Crystal & Symmetry & Functional & Reflectance (450 nm) [%] & Reflectance (550 nm) [%] & Reflectance (633 nm) [%] & Reflectance (650 nm) [%] \\
\hline
Ca₆As₂ON & P4/mmm & r2SCAN & 25 & 18 & 11 & 9 \\
Y₄BSe₂S & I4̄m2 & r2SCAN & 27 & 28 & 31 & 32 \\